r²SCAN, of the electrons alone gives Na2Ag2Br3Cl (P4/mmm) a RI of 1.951 and a Δn of 0.055.
r2SCAN gives GaSbO3 (#7) a calculated density of 5.51 g cm⁻³, an energy relative to the most stable decomposition products of 60 meV per atom and an atomization energy per atom of 4.47 eV per atom.